α-cristobalite SiO2(101) with 4.9 single silanols per nm², band of the antisymmetric deformation of CH3 bonded to C (12 modes per cell) at the reacting site after the step O-H* + Hf(OiPr)4 → O-Hf(OiPr)3* + iPrOH, 1.6 nm² cell by DFT-PBEsol (remark: not checked against measurements; another conformer than in r2SCAN+rVV10; the product may have lower forms) -> infrared intensity (per cell, field normal to the surface) 16 km/mol